Calculated properties

crystal & symmetry & case & theory & remark & result \\
\hline
single Mg adatom at a close-packed step on the Al(100) surface & - & - & RPBE & the same calculation in r2SCAN+rVV10 missed its lab check on barriers & diffusion barrier for hops on the terrace above the step 0.393 eV; energy barrier for hops parallel to the step, at its lower edge 0.187 eV; downhill hopping barrier across the step, from the upper edge 0.497 eV; E$_{ES}$ (hopping), descent saddle relative to terrace saddle 0.095 eV; activation energy for step descent via the exchange mechanism, starting at the upper edge 0.426 eV; saddle-point energy for step descent by exchange relative to the terrace-diffusion saddle point 0.024 eV \\
vacant oxygen site near the boundary between amorphous SiO$_{2}$ and the ($\bar{2}$01) face of β-phase Ga$_{2}$O$_{3}$ & - & 1.2 Å into the β-Ga2O3 from interface 2, at a site bonded to 3 Ga + 1 Si & HSE06 hybrid DFT & one site in one model; not converged with the cell's size; this method missed its lab check & ε(+2/0) above the β-Ga$_{2}$O$_{3}$ valence band maximum 3.35 eV; transition level below conduction band of β-Ga2O3 (+2/0) 0.84 eV; defect level (+2/0) above E$_{V}$ of a-SiO$_{2}$ 3.72 eV; E$_{C}$ − E$_{t}$ (+2/0, a-SiO$_{2}$) 3.75 eV \\
gaseous MoSCl4 & - & name: tetrachlorosulfidomolybdenum & G0W0@ωB97X-D3(BJ)//ωB97X-D3(BJ) & not checked against measurements & ionisation energy of occupied level 7, counted from the highest, degenerate levels grouped 13.9 eV; ionisation energy of occupied level 8, counted from the highest, degenerate levels grouped 14.0 eV; ionisation energy of occupied level 9, counted from the highest, degenerate levels grouped 14.4 eV; ionisation energy of occupied level 10, counted from the highest, degenerate levels grouped 14.5 eV; ionisation energy of occupied level 11, counted from the highest, degenerate levels grouped 22.3 eV; ionisation energy of occupied level 12, counted from the highest, degenerate levels grouped 24.8 eV \\
hydroxylated ($\bar{1}$11) face of monoclinic-phase ZrO$_{2}$ bearing 4.5 bridging OH groups per square nanometer & - & C atom (bonded to 3 H and C; one of 4 alike) of intact adsorbed Hf(NEtMe)4, coverage = 0.75/nm2 & PBEsol ΔSCF on r2SCAN+rVV10 geometries & not checked against measurements; at best metastable, as a reacted form is lower; a bond of the surface opens & C 1s core-level shift vs. C bound to 3 H and another C in gas-phase TEMAH -0.69 eV \\
(2×1)-reconstructed Si(100) carrying one H on every dimer atom & - & etch step Cl2(g) → Cl (held as an anion, near the surface but with no covalent bond to it) + Cl (on its neighbour Si), with the surface's Si-Si parted (the first reaction of Cl2 near the Si-Si back bond of (*Si)2(*SiH)SiCl), surface unit cell of 1.18 nm² & rev-vdW-DF2//r2SCAN+rVV10 & r2SCAN+rVV10 missed its lab check on barriers; a lower path may exist; a structure isn't fully relaxed; another bond may react more easily & activation energy from the adsorbed state 0.45 eV; transition-state energy vs. reactants at infinite separation 0.16 eV; transition-state energy relative to the final state, E$_{TS}$ − E$_{FS}$ 0.69 eV; overall barrier (largest rise from any state to a later one) 0.45 eV \\
shorted metal-ferroelectric-metal structure of Pca2_1 Hf$_{0.5}$Zr$_{0.5}$O$_{2}$(001) with Ti-terminated TiN(111) as top and bottom electrodes & - & 8 cation planes thick, ordered alloy, rock-salt TiN strained to fit the film, abrupt single-domain model, polarization counted from cubic fluorite, with W in place of all the outermost cations and 1 O added for each outermost cation at its top interface, polarized away from the top interface & r2SCAN+rVV10 & not checked against measurements; the film became distorted at an interface; the reference film became distorted at an interface & shift in the top-electrode electron injection barrier, referenced to the stoichiometric interface 1.27 eV \\
GaP (gallium phosphide) & - & Ga$_\text{P}$ defect, charge +1, spin 3/2, about Td symmetry, nucleus: Ga with 4 P at 2.35 to 2.37 Å, 5.97 Å from the atom with the most spin, mean of 12 alike & DD-PBE0 on HSE06 geometries & the ground state is unsure; the isotropic part lacks core polarization & A$_{iso}$(⁶⁹Ga) 11.8 MHz; ⁶⁹Ga anisotropic hyperfine parameter b (A∥ = a + 2b) 2.01 MHz \\
aqueous cleavage of the Hf-O bond of Hf(OH)3-OAl(OH)2(H2O) (a cluster model of doped or mixed HfO2) by F⁻ & - & 3 additional explicit waters, etchant concentration 1 mol/L, via initial coordination of the entering group to the metal & ωB97M-V/C-PCM//B3LYP-D4 & this method missed its lab check; the change with temperature is unreliable; the metal has fewer neighbors than in many solids, so may react far more easily than its film; the metal may hold too few waters; ωB97M-V's barriers on metals are below measured ones; forms with a further bridge, which can be much lower, were left out & log10 k (Eyring, per bond, k in s⁻¹, 80 °C, 1 M etchant) 5.0 \\
α-cristobalite SiO$_{2}$(101) slab with 4.9 single Si–OH groups per square nanometer of surface & - & reaction Si-O-H* + GaMe3 → Si-O-GaMe2* + CH4 (next cycle's ligand exchange; following O-H* + SiCl4 → O-SiCl3* + HCl and then O-SiCl3* + H2O → O-SiCl2(OH)* + HCl and then O-SiCl2(OH)* + H2O → O-SiCl(OH)2* + HCl and then O-SiCl(OH)2* + H2O → O-Si(OH)3* + HCl; the grafted Si is bonded to one O of the surface), 1.63 nm² surface cell & transition-state theory on HSE06-D3(BJ)//r2SCAN+rVV10 with a CCSD(T) cluster correction & r2SCAN+rVV10 missed its lab check on barriers & log10 of the gas-surface reaction rate per available site (s⁻¹) at a reactant partial pressure of 1 Torr and 100 °C -0.1; log10 of the gas-surface reaction rate per available site (s⁻¹) at a reactant partial pressure of 1 Torr and 200 °C 0.0; log10 of the gas-surface reaction rate per available site (s⁻¹) at a reactant partial pressure of 1 Torr and 300 °C 0.1; log10 of the gas-surface reaction rate per available site (s⁻¹) at a reactant partial pressure of 1 Torr and 400 °C 0.2; log_10 k(100 °C) for barrier crossing by the adsorbed reactant (k in s⁻¹) 1.4; log_10 k(200 °C) for barrier crossing by the adsorbed reactant (k in s⁻¹) 3.8 \\
O vacancy close to the Ge(001)/HfO$_{2}$ interface & - & 1.1 Å into the amorphous HfO2 from interface 2, the lower (001) face of Ge against HfO2, at a site bonded to 1 Ge + 1 Hf & HSE06 hybrid DFT & one site in one model; shallow levels aren't counted; includes a wider rearrangement of the stack; a nearby site is lower; a lower state of another sort isn't counted & single stable charge state over the full range of E$_{F}$ in the Ge gap 0.00 e \\
initially bare Ag(100), after adsorbing 3.0 O per nm² & - & removal of one surface atom as AgO(g), 1.33 nm² cell & r2SCAN+rVV10 & not checked against measurements; an upper bound & E$_{removal}$ (easiest site found, any ligands from the surface) 5.27 eV \\
ZnInGaO4 & R3m & S on O's site, ordered model, (1 Ga + 3 Zn)-coordinated O site, neutral, 1e20 defects/cm³, 300 K, relaxation-time approximation & r2SCAN + T-matrix and Boltzmann transport & this method missed its lab check; the real, disordered material conducts heat much less well & Λ$_{ph}$ at 50% cumulative κ$_{ph}$ 220 nm \\